Relaxed structures from a DFT study of Ti on Ge's site at the 90° Shockley partial in Ge (Fd-3m)

They can include metastable forms and reference structures, such as a clean host or a free molecule. Learned potentials proposed many of the starting structures, and made any amorphous part.

The defect in the dipole's cell (Ge575Ti), relaxed in r2SCAN:
576
Lattice="19.6782 -19.7375 0.0104 21.9969 19.7375 -0.0297 0 0 16.0607" pbc="T T T"
Ge 22.776 -16.015 0.007
Ge 22.689 -13.556 0.007
Ge 18.035 -12.745 0.005
Ge 24.969 -12.689 0.007
Ge 11.001 -10.31 0.005
Ge 18.016 -10.277 0.005
Ge 24.948 -10.246 0.007
Ge 20.341 -9.452 0.007
Ge 20.382 -6.989 0.011
Ge 27.277 -6.989 0.005
Ge 15.734 -6.165 0.002
Ge 22.709 -6.159 0.01
Ge 29.582 -6.198 0.027
Ge 8.614 -6.143 0.004
Ge 29.641 -3.757 0.049
Ge 15.842 -3.694 0.006
Ge 22.825 -3.7 0.014
Ge 3.83 -2.874 0.012
Ge 18.217 -2.884 0.009
Ge 25.158 -2.865 0.011
Ge 18.53 -0.431 0.017
Ge 25.441 -0.414 0.002
Ge 1.119 0.417 0.016
Ge 20.865 0.415 0.005
Ge 28.14 2.84 0.009
Ge 7.667 2.921 -0.006
Ge 21.149 2.868 0.011
Ge 14.354 3.017 0.02
Ge 30.553 3.586 0.032
Ge 23.493 3.705 0.013
Ge 16.659 3.757 0.009
Ge 30.622 6.086 0.011
Ge 16.72 6.192 0.008
Ge 23.605 6.166 0.006
Ge 32.974 6.915 -0.023
Ge 19.025 6.998 0.003
Ge 25.944 6.983 0.008
Ge 19.05 9.445 0
Ge 25.979 9.45 -0.002
Ge 12.157 9.46 -0.014
Ge 14.459 10.248 0.017
Ge 21.352 10.277 -0.008
Ge 28.312 10.265 0.004
Ge 14.437 12.681 0.041
Ge 21.319 12.733 -0.015
Ge 28.29 12.743 -0.011
Ge 16.731 13.482 -0.017
Ge 23.621 13.565 -0.018
Ge 23.526 16.025 -0.023
Ge 31.944 -3.006 0.121
Ge 3.487 -0.411 0.072
Ge 7.946 0.452 0.069
Ge 13.927 0.638 0.28
Ge 32.358 -0.62 0.517
Ge 11.605 0.648 1.307
Ge 34.693 -0.622 1.658
Ge 11.038 3.001 1.843
Ge 12.201 -6.086 1.94
Ge 12.24 -3.579 1.874
Ge 39.333 0.415 1.943
Ge 8.711 7.071 1.939
Ge 17.019 -16.858 1.997
Ge 19.318 -16.018 2.008
Ge 19.222 -13.56 2.009
Ge 26.119 -13.523 1.999
Ge 14.49 -12.805 2.007
Ge 21.527 -12.732 2.011
Ge 14.497 -10.305 2.003
Ge 21.5 -10.275 2.012
Ge 28.376 -10.245 1.986
Ge 16.838 -9.468 2.016
Ge 30.691 -9.496 2.006
Ge 9.836 -9.441 2.017
Ge 23.804 -9.437 2.016
Ge 30.689 -7.078 2.016
Ge 16.88 -6.987 2.022
Ge 23.839 -6.985 2.019
Ge 9.846 -6.929 2.006
Ge 19.227 -6.172 2.021
Ge 26.148 -6.165 2.013
Ge 5.036 -3.684 2.026
Ge 19.34 -3.705 2.029
Ge 26.247 -3.712 2.022
Ge 35.212 -3 1.977
Ge 21.691 -2.875 2.022
Ge 7.358 -2.823 2.038
Ge 14.686 -2.82 1.991
Ge 21.946 -0.417 2.028
Ge 28.756 -0.436 2.026
Ge 17.5 0.415 2.05
Ge 24.297 0.42 2.005
Ge 4.256 2.89 2.009
Ge 17.718 2.872 2.021
Ge 24.631 2.871 2.023
Ge 34.139 3.513 1.979
Ge 20.039 3.699 2.021
Ge 27.013 3.677 2.031
Ge 6.501 3.772 1.978
Ge 13.268 3.896 2.001
Ge 34.144 6.039 1.978
Ge 27.109 6.149 2.017
Ge 20.145 6.156 2.012
Ge 13.295 6.302 2.012
Ge 29.474 6.929 2.035
Ge 15.607 7.027 2.014
Ge 22.463 6.993 2.012
Ge 29.501 9.432 2.01
Ge 15.612 9.454 2.02
Ge 22.5 9.455 2.004
Ge 17.907 10.266 2.008
Ge 24.819 10.284 2.002
Ge 17.874 12.707 2.002
Ge 24.797 12.75 1.994
Ge 20.156 13.552 1.99
Ge 27.117 13.585 1.996
Ge 20.061 16.004 1.979
Ge 22.334 16.849 1.98
Ge 21.992 19.309 1.976
Ge 32.978 -6.289 2.088
Ge 32.965 -3.869 2.134
Ge 28.556 -2.904 2.052
Ge 15.182 -0.388 2.091
Ge 4.659 0.438 2.08
Ge 31.677 2.739 2.083
Ge 7.077 -0.353 2.193
Ge 31.074 0.323 2.367
Ge 11.744 -0.357 3.612
Ge 35.744 0.348 3.765
Ge 11.136 -2.766 3.91
Ge 38.16 -0.443 3.9
Ge 9.881 3.857 3.863
Ge 9.867 6.28 3.924
Ge 20.496 -16.85 4.017
Ge 22.778 -16.009 4.024
Ge 15.717 -13.587 4.009
Ge 22.682 -13.558 4.02
Ge 18.039 -12.753 4.016
Ge 24.971 -12.726 4.017
Ge 11.004 -10.307 4.019
Ge 18.02 -10.285 4.019
Ge 24.937 -10.282 4.019
Ge 20.343 -9.461 4.021
Ge 27.23 -9.463 4.003
Ge 13.334 -9.432 4.003
Ge 20.382 -6.998 4.024
Ge 27.237 -7.036 4.018
Ge 13.355 -6.926 3.983
Ge 29.547 -6.304 4.018
Ge 22.703 -6.165 4.026
Ge 8.686 -6.054 4.025
Ge 15.72 -6.134 4.028
Ge 29.573 -3.899 4.034
Ge 36.333 -3.764 4.011
Ge 15.799 -3.652 4.039
Ge 22.813 -3.708 4.029
Ge 8.674 -3.532 4.019
Ge 3.802 -2.881 4.021
Ge 18.196 -2.868 4.04
Ge 25.135 -2.881 4.028
Ge 3.458 -0.42 4.025
Ge 25.348 -0.423 4.031
Ge 1.123 0.425 3.992
Ge 27.659 0.385 4.017
Ge 35.471 2.818 3.955
Ge 14.289 2.906 3.986
Ge 21.156 2.869 4.032
Ge 7.614 3.02 4.013
Ge 16.605 3.7 4.022
Ge 23.499 3.705 4.03
Ge 37.793 3.681 3.971
Ge 16.698 6.151 4.017
Ge 23.614 6.171 4.019
Ge 32.99 6.919 3.999
Ge 19.007 6.973 4.017
Ge 25.955 6.996 4.018
Ge 12.157 7.07 4.018
Ge 19.04 9.424 4.009
Ge 12.153 9.488 4.024
Ge 25.997 9.472 4.008
Ge 14.469 10.236 4.034
Ge 21.34 10.268 4.009
Ge 28.337 10.303 4.008
Ge 21.311 12.726 3.998
Ge 28.339 12.798 3.999
Ge 16.72 13.526 4.006
Ge 23.61 13.557 3.997
Ge 23.508 16.015 3.986
Ge 18.902 16.847 3.977
Ge 18.5 -0.414 4.107
Ge 14.039 0.443 4.071
Ge 20.867 0.414 4.07
Ge 28.148 2.819 4.055
Ge 30.594 3.57 4.123
Ge 30.635 6.078 4.067
Ge 14.455 12.657 4.059
Ge 31.808 -3.014 4.155
Ge 8.044 0.631 4.296
Ge 31.24 -0.662 4.677
Ge 10.355 0.641 5.341
Ge 28.949 -0.636 5.804
Ge 34.913 -0.456 5.904
Ge 39.323 0.408 5.92
Ge 10.914 2.983 5.871
Ge 17.003 -16.865 6.016
Ge 19.308 -16.029 6.026
Ge 19.216 -13.568 6.028
Ge 26.116 -13.507 6.04
Ge 14.547 -12.743 6.018
Ge 21.522 -12.742 6.031
Ge 14.527 -10.264 6.009
Ge 21.492 -10.284 6.032
Ge 28.383 -10.255 6.006
Ge 23.796 -9.454 6.027
Ge 30.684 -9.46 6.04
Ge 9.837 -9.444 6.029
Ge 16.862 -9.448 6.025
Ge 16.898 -6.978 6.025
Ge 23.824 -7.006 6.034
Ge 30.683 -7.039 6.048
Ge 9.847 -6.937 6.029
Ge 19.242 -6.167 6.032
Ge 26.13 -6.198 6.028
Ge 12.197 -6.092 6.008
Ge 26.199 -3.761 6.04
Ge 5.017 -3.703 6.018
Ge 19.358 -3.706 6.037
Ge 12.228 -3.589 5.986
Ge 28.504 -3.017 6.025
Ge 21.708 -2.872 6.042
Ge 35.178 -2.926 6.003
Ge 7.32 -2.819 6.014
Ge 4.258 2.903 6.022
Ge 17.701 2.867 6.037
Ge 24.634 2.878 6.041
Ge 13.226 3.741 6.003
Ge 20.031 3.691 6.034
Ge 27.004 3.691 6.042
Ge 34.303 3.662 6.003
Ge 6.51 3.796 6.041
Ge 34.225 6.14 6.002
Ge 13.261 6.187 6.011
Ge 20.14 6.152 6.025
Ge 27.105 6.161 6.03
Ge 8.726 7.049 5.959
Ge 15.574 6.972 6.024
Ge 22.46 6.985 6.024
Ge 29.46 6.968 6.041
Ge 15.601 9.407 6.029
Ge 22.498 9.447 6.015
Ge 29.495 9.456 6.021
Ge 17.897 10.241 6.011
Ge 24.817 10.275 6.015
Ge 17.876 12.686 5.996
Ge 24.79 12.74 6.004
Ge 20.153 13.553 6
Ge 27.107 13.57 6.002
Ge 20.067 16.012 5.986
Ge 22.343 16.854 5.992
Ge 22.019 19.318 5.968
Ge 32.986 -6.276 6.069
Ge 32.963 -3.853 6.113
Ge 14.643 -2.818 6.073
Ge 6.796 -0.382 6.123
Ge 22.002 -0.42 6.066
Ge 4.489 0.435 6.057
Ge 17.328 0.423 6.116
Ge 24.34 0.423 6.066
Ge 31.98 2.801 6.107
Ge 14.899 -0.35 6.213
Ge 32.643 0.389 6.349
Ge 10.224 -0.389 7.62
Ge 10.855 -2.801 7.915
Ge 28.014 0.349 7.937
Ge 36.02 0.389 7.902
Ge 9.882 3.844 7.913
Ge 20.491 -16.854 8.037
Ge 22.775 -16.015 8.04
Ge 15.728 -13.565 8.034
Ge 22.688 -13.556 8.039
Ge 18.048 -12.736 8.039
Ge 24.968 -12.689 8.039
Ge 11.009 -10.294 8.04
Ge 18.024 -10.268 8.039
Ge 24.948 -10.246 8.039
Ge 13.347 -9.454 8.02
Ge 20.348 -9.447 8.041
Ge 27.25 -9.427 8.015
Ge 13.384 -6.965 8
Ge 20.388 -6.983 8.046
Ge 27.277 -6.986 8.035
Ge 15.74 -6.159 8.036
Ge 22.715 -6.156 8.047
Ge 8.614 -6.142 8.034
Ge 36.349 -3.807 7.974
Ge 8.531 -3.665 8.024
Ge 15.847 -3.69 8.04
Ge 3.831 -2.872 8.041
Ge 18.224 -2.88 8.046
Ge 25.571 -0.423 8.008
Ge 38.325 -0.444 7.97
Ge 1.116 0.417 8.046
Ge 28.214 2.823 8.005
Ge 35.508 2.829 8.022
Ge 7.664 2.921 8.024
Ge 21.153 2.867 8.045
Ge 30.621 3.597 8.045
Ge 23.496 3.702 8.046
Ge 37.816 3.704 8.011
Ge 16.655 3.758 8.04
Ge 30.647 6.098 8.029
Ge 16.718 6.193 8.037
Ge 23.605 6.164 8.035
Ge 9.859 6.266 7.969
Ge 32.996 6.938 8.008
Ge 12.157 7.041 8.014
Ge 19.023 6.999 8.029
Ge 25.944 6.981 8.035
Ge 19.049 9.445 8.022
Ge 12.155 9.464 8.023
Ge 25.979 9.45 8.025
Ge 14.468 10.223 8.033
Ge 21.35 10.28 8.019
Ge 28.311 10.272 8.027
Ge 14.455 12.646 8.045
Ge 21.319 12.736 8.009
Ge 28.289 12.748 8.015
Ge 16.732 13.493 7.997
Ge 23.621 13.569 8.011
Ge 23.526 16.028 8.003
Ge 18.911 16.828 7.991
Ge 29.585 -6.19 8.056
Ge 22.831 -3.694 8.055
Ge 29.632 -3.746 8.068
Ge 25.168 -2.865 8.052
Ge 3.486 -0.41 8.103
Ge 18.543 -0.428 8.061
Ge 20.886 0.413 8.058
Ge 7.942 0.452 8.098
Ge 14.351 3.016 8.051
Ge 31.95 -3.011 8.166
Ge 13.922 0.638 8.311
Ge 32.409 -0.629 8.614
Ge 11.6 0.648 9.338
Ge 34.748 -0.679 9.708
Ge 12.238 -3.577 9.905
Ge 11.036 3.001 9.873
Ge 17.027 -16.858 10.043
Ge 19.326 -16.016 10.049
Ge 19.226 -13.557 10.045
Ge 26.119 -13.521 10.032
Ge 14.499 -12.794 10.041
Ge 21.532 -12.727 10.046
Ge 14.503 -10.297 10.037
Ge 21.508 -10.268 10.046
Ge 28.376 -10.241 10.02
Ge 16.843 -9.462 10.049
Ge 30.685 -9.484 10.043
Ge 9.837 -9.436 10.048
Ge 23.813 -9.427 10.049
Ge 9.846 -6.925 10.037
Ge 12.201 -6.083 9.972
Ge 26.169 -6.146 10.048
Ge 35.244 -3.067 10.006
Ge 14.685 -2.818 10.023
Ge 24.419 0.408 10.037
Ge 39.36 0.418 9.992
Ge 4.257 2.891 10.04
Ge 24.66 2.867 10.039
Ge 34.154 3.538 10.017
Ge 20.037 3.703 10.05
Ge 27.043 3.656 10.031
Ge 6.502 3.773 10.01
Ge 13.265 3.896 10.031
Ge 27.121 6.137 10.029
Ge 34.155 6.059 10.015
Ge 20.143 6.16 10.04
Ge 13.294 6.301 10.043
Ge 29.476 6.946 10.043
Ge 15.606 7.025 10.045
Ge 22.461 6.995 10.039
Ge 8.711 7.073 9.972
Ge 15.613 9.45 10.049
Ge 29.501 9.443 10.029
Ge 22.498 9.456 10.031
Ge 17.908 10.261 10.028
Ge 24.819 10.284 10.03
Ge 17.877 12.7 10.015
Ge 24.796 12.75 10.023
Ge 20.159 13.545 10.018
Ge 27.116 13.584 10.025
Ge 20.067 15.995 9.997
Ge 22.338 16.847 10.01
Ge 22.012 19.308 10.02
Ge 30.686 -7.062 10.053
Ge 16.886 -6.982 10.056
Ge 23.855 -6.974 10.054
Ge 32.999 -6.358 10.085
Ge 19.234 -6.167 10.056
Ge 33.003 -3.959 10.134
Ge 5.034 -3.684 10.056
Ge 19.351 -3.699 10.065
Ge 26.276 -3.69 10.064
Ge 21.707 -2.869 10.063
Ge 28.596 -2.874 10.086
Ge 7.357 -2.824 10.069
Ge 15.179 -0.386 10.121
Ge 22.022 -0.417 10.06
Ge 28.918 -0.423 10.095
Ge 4.661 0.439 10.111
Ge 17.494 0.42 10.08
Ge 31.709 2.766 10.108
Ge 17.716 2.876 10.052
Ge 7.078 -0.353 10.223
Ge 31.233 0.338 10.509
Ge 11.74 -0.357 11.641
Ge 35.78 0.308 11.839
Ge 11.134 -2.766 11.94
Ge 38.194 -0.475 11.943
Ge 9.881 3.856 11.893
Ge 15.704 -13.601 12.045
Ge 24.983 -12.707 12.049
Ge 13.332 -9.432 12.035
Ge 27.255 -9.422 12.036
Ge 13.355 -6.926 12.015
Ge 36.367 -3.825 12.035
Ge 8.672 -3.532 12.05
Ge 1.141 0.428 12.03
Ge 35.44 2.785 12.004
Ge 14.289 2.906 12.015
Ge 7.614 3.019 12.044
Ge 23.51 3.702 12.044
Ge 37.777 3.662 12.013
Ge 23.617 6.169 12.041
Ge 9.868 6.279 11.954
Ge 32.982 6.924 12.029
Ge 19.006 6.977 12.046
Ge 25.96 6.987 12.035
Ge 12.156 7.069 12.048
Ge 19.038 9.427 12.038
Ge 25.999 9.466 12.032
Ge 21.339 10.266 12.039
Ge 28.338 10.3 12.036
Ge 21.309 12.723 12.03
Ge 28.338 12.796 12.028
Ge 16.732 13.48 12.032
Ge 23.61 13.553 12.028
Ge 23.506 16.01 12.019
Ge 18.92 16.815 12.008
Ge 20.508 -16.845 12.053
Ge 22.788 -16 12.058
Ge 22.693 -13.546 12.053
Ge 18.032 -12.76 12.051
Ge 11.005 -10.304 12.052
Ge 18.018 -10.29 12.051
Ge 24.959 -10.255 12.051
Ge 20.344 -9.459 12.053
Ge 20.392 -6.995 12.057
Ge 27.286 -6.979 12.054
Ge 22.717 -6.154 12.06
Ge 29.599 -6.201 12.063
Ge 8.684 -6.054 12.056
Ge 15.718 -6.133 12.059
Ge 29.669 -3.761 12.083
Ge 15.798 -3.651 12.069
Ge 22.842 -3.695 12.066
Ge 3.801 -2.885 12.054
Ge 18.195 -2.866 12.069
Ge 25.174 -2.856 12.072
Ge 31.945 -2.925 12.1
Ti 33.048 -0.63 12.114
Ge 3.469 -0.421 12.06
Ge 18.508 -0.412 12.125
Ge 25.483 -0.406 12.09
Ge 14.034 0.444 12.099
Ge 20.881 0.416 12.079
Ge 27.852 0.397 12.125
Ge 21.164 2.871 12.053
Ge 28.164 2.852 12.076
Ge 30.568 3.635 12.118
Ge 16.603 3.705 12.054
Ge 30.623 6.119 12.076
Ge 16.696 6.158 12.052
Ge 12.152 9.487 12.054
Ge 14.47 10.228 12.068
Ge 14.455 12.645 12.093
Ge 8.045 0.63 12.327
Ge 10.355 0.641 13.373
Ge 10.916 2.983 13.902
Ge 17.003 -16.87 14.048
Ge 14.499 -12.794 14.049
Ge 14.503 -10.299 14.038
Ge 28.386 -10.253 14.035
Ge 12.194 -6.093 14.038
Ge 12.225 -3.589 14.015
Ge 35.242 -3.003 14.033
Ge 7.319 -2.821 14.046
Ge 34.772 -0.574 13.983
Ge 39.334 0.404 13.957
Ge 34.164 3.539 14.034
Ge 13.228 3.74 14.032
Ge 34.163 6.056 14.029
Ge 13.263 6.185 14.04
Ge 8.728 7.051 13.988
Ge 22.498 9.445 14.045
Ge 17.898 10.234 14.049
Ge 24.819 10.269 14.042
Ge 17.876 12.675 14.039
Ge 24.79 12.735 14.034
Ge 20.153 13.544 14.036
Ge 27.108 13.564 14.035
Ge 20.066 16.001 14.031
Ge 22.342 16.85 14.027
Ge 22.027 19.315 13.998
Ge 19.309 -16.028 14.057
Ge 19.218 -13.566 14.06
Ge 26.119 -13.505 14.07
Ge 21.527 -12.733 14.061
Ge 21.504 -10.272 14.062
Ge 16.843 -9.469 14.054
Ge 30.683 -9.457 14.066
Ge 9.833 -9.444 14.06
Ge 23.812 -9.431 14.057
Ge 16.888 -6.993 14.054
Ge 23.856 -6.975 14.065
Ge 30.686 -7.035 14.081
Ge 9.845 -6.938 14.06
Ge 32.982 -6.274 14.102
Ge 19.234 -6.175 14.059
Ge 26.171 -6.142 14.062
Ge 32.985 -3.853 14.123
Ge 5.017 -3.708 14.051
Ge 19.353 -3.711 14.062
Ge 26.291 -3.687 14.073
Ge 21.703 -2.873 14.066
Ge 28.618 -2.866 14.091
Ge 14.639 -2.817 14.102
Ge 21.995 -0.419 14.075
Ge 29.099 -0.438 14.107
Ge 4.496 0.436 14.091
Ge 17.326 0.424 14.135
Ge 24.329 0.428 14.066
Ge 31.766 2.709 14.102
Ge 4.264 2.903 14.054
Ge 17.703 2.869 14.064
Ge 24.628 2.882 14.065
Ge 20.035 3.694 14.058
Ge 26.995 3.7 14.066
Ge 6.514 3.797 14.072
Ge 20.141 6.155 14.054
Ge 27.099 6.167 14.058
Ge 15.573 6.979 14.061
Ge 22.464 6.983 14.051
Ge 29.454 6.969 14.073
Ge 15.596 9.417 14.073
Ge 29.492 9.456 14.053
Ge 6.8 -0.383 14.156
Ge 14.898 -0.349 14.238
Ge 31.644 0.185 14.19
Ge 10.227 -0.389 15.652
Ge 10.855 -2.802 15.946
Ge 35.957 0.366 15.899
Ge 9.884 3.844 15.943
Ge 13.337 -9.466 16.048
Ge 27.249 -9.428 16.043
Ge 13.379 -6.973 16.027
Ge 36.349 -3.827 16.046
Ge 38.284 -0.449 15.974
Ge 27.806 0.39 16.019
Ge 35.468 2.803 16.023
Ge 37.785 3.689 16.03
Ge 9.861 6.266 15.998
Ge 12.16 7.038 16.041
Ge 18.903 16.827 16.033
Ge 20.494 -16.854 16.065
Ge 15.712 -13.581 16.059
Ge 8.531 -3.666 16.055
